Calculated properties

Calculations on Ca2YInO [P4/mmm] with r²SCAN yield an enthalpy of formation of -1.6 eV per atom.
With r²SCAN, we obtain for orthorhombic Cs3AuPb4 [#59] an atomic volume of 46 Å^3/atom.
Calculations on ZrPdAgIn [F-43m] with r²SCAN (remark: metallic, and in good metals electrons carry most of the heat) yield a bulk modulus divided by modulus of rigidity of 4.23, a P-wave velocity V_P of 4.32 km/s, a transverse wave speed c_T of 1.83 km/s, a Debye-averaged speed of sound of 2.07 km/s, a Debye temperature θ_D of 233 K and a κ_ph,min of 0.64 W/mK.
With r²SCAN, we obtain for cubic AlCr2S4 [#227] an ε′(633 nm) of 6.3 and an imaginary permittivity ε″ at 633 nm of 1.6.
With r²SCAN, we obtain for orthorhombic Fe6NiGe6 [#71] a minimum iron–germanium bond distance d_min of 2.44 Å and a minimum nickel–germanium bond distance d_min of 2.67 Å.
Calculations on orthorhombic Ti11Pt4Zn9 [#65] with r²SCAN yield a Ti 3d contribution to N(E_F) in states per eV per Ti atom of 0.72, a Pt 5d contribution to N(E_F) in states per eV per Pt atom of 0.19 and a Zn 3d contribution to N(E_F) in states per eV per Zn atom of 0.010.
With r2SCAN+rVV10, we obtain for triclinic Y10Os2Br15 [#2] a total spin magnetic moment with spin-orbit coupling of 0.78 μB per formula unit.
Calculations on rhombohedral Na4In3SbSe8 [#166] with r2SCAN+rVV10 yield an average QTAIM atomic volume of Na of 9.6 Å³, an average QTAIM atomic volume of In of 16.7 Å³, an average QTAIM atomic volume of Sb of 21.2 Å³ and an average QTAIM atomic volume of Se of 34.5 Å³.